Calculations on amorphous Ge28Se55Te17 with r2SCAN+rVV10 (remark: a learned potential made the glass) yield a mass per unit volume of 4.45 g/cm³. With r2SCAN+rVV10, we obtain for amorphous germanium-tellurium-selenium (7 at.% Ge, 20 at.% Te and 73 at.% Se) (remark: a learned potential made the glass) a density (d) of 4.623 g/cm³, an elastic modulus of 15.090 GPa, a mean coordination number of 2.210, a mean bond distance of 2.470 Å and a formation energy of 0.039 eV atom⁻¹. With r2SCAN+rVV10, we obtain for amorphous Si-Zn-Al-La-O (cation ratio Si:Zn:Al:La = 68:15:12:5) (remark: a learned potential made the glass) a density (d) of 2.856 g/cm³, an elastic modulus of 66.626 GPa, a cation coordination number (mean) of 4.098, a mean bond distance of 1.757 Å and a formation energy of -2.877 eV atom⁻¹. With r2SCAN+rVV10, we obtain for amorphous Al-La-Hf-Zr-O (cation ratio Al:La:Hf:Zr = 38:31:24:7) (remark: a learned potential made the glass) a mass per unit volume of 6.13 g/cm³. Calculations on amorphous Si35Mg8.8O11.2N45 with r2SCAN+rVV10 (remark: a learned potential made the glass) yield a mass per unit volume of 2.96 g/cm³. Calculations on amorphous La-doped SiO2 (10 cation % La) with r2SCAN+rVV10 (remark: a learned potential made the glass) yield a density (d) of 2.691 g/cm³, an elastic modulus of 64.903 GPa, a cation coordination number (mean) of 4.167, a mean bond distance of 1.735 Å and a formation energy of -3.043 eV atom⁻¹. Calculations on amorphous germanium-tellurium-selenium (19 at.% Ge, 26 at.% Te and 55 at.% Se) with r2SCAN+rVV10 (remark: a learned potential made the glass) yield a density (d) of 4.658 g/cm³, an elastic modulus of 16.681 GPa, a mean coordination number of 2.400, a mean bond distance of 2.471 Å and a formation energy of -0.072 eV atom⁻¹. Calculations on amorphous tungsten-titanium-aluminum (68 at.% W, 17 at.% Ti and 15 at.% Al) with DFT (r2SCAN) (remark: a learned potential made the glass; some cells are partly ordered) yield a mass per unit volume of 14.0 g/cm³. With DFT (r2SCAN), we obtain for amorphous titanium-aluminum-tungsten-tantalum (39 at.% Ti, 30 at.% Al, 25 at.% W and 6 at.% Ta) (remark: a learned potential made the glass; some cells are partly ordered) a mass per unit volume of 8.41 g/cm³. With a learned potential, we obtain for amorphous germanium-selenium-sulfur (20 at.% Ge, 26.4 at.% Se and 53.6 at.% S) a mass per unit volume of 2.846 g/cm³, an atomic density (N) of 32.605 atoms/nm³ and a mean coordination number of 2.406. With r2SCAN+rVV10, we obtain for amorphous B-Zn-Si-K-O (cation ratio B:Zn:Si:K = 56:21:15:8) (remark: a learned potential made the glass) a density (d) of 2.710 g/cm³, an elastic modulus of 41.268 GPa, a cation coordination number (mean) of 3.856, a mean bond distance of 1.809 Å and a formation energy of -2.424 eV atom⁻¹. With r2SCAN+rVV10, we obtain for amorphous Ta-Zr-Si-O (cation ratio Ta:Zr:Si = 60:32:8) (remark: a learned potential made the glass) a mass per unit volume of 6.56 g/cm³. Calculations on amorphous cobalt-boron (71 at.% Co and 29 at.% B) with DFT (r2SCAN) (remark: a learned potential made the glass) yield a mass per unit volume of 8.13 g/cm³. Calculations on amorphous Bi-Nb-O (cation ratio Bi:Nb = 66:34) with r2SCAN+rVV10 (remark: a learned potential made the glass) yield a mass per unit volume of 7.20 g/cm³. Calculations on amorphous germanium-antimony-tellurium (8 at.% Ge, 36 at.% Sb and 56 at.% Te) with r2SCAN+rVV10 (remark: a learned potential made the glass) yield a mass per unit volume of 5.80 g/cm³. With r2SCAN+rVV10, we obtain for amorphous Al-Si-P-O (cation ratio Al:Si:P = 74:19:7) (remark: a learned potential made the glass) a density (d) of 2.971 g/cm³, an elastic modulus of 130.114 GPa, a cation coordination number (mean) of 4.473, a mean bond distance of 1.764 Å and a formation energy of -3.088 eV atom⁻¹.